With HSE, we obtain for an interstitial manganese atom (Mnᵢ) in ordered Ga₀.₅Al₀.₅Sb (space group P4̄m2, no. 115) (atomically ordered alloy) a distance from the Mn atom to its nearest neighbour, Ga (charge +2) of 2.78 Å and a distance from the Mn atom to its nearest neighbour, Ga (charge +1) of 2.60 Å.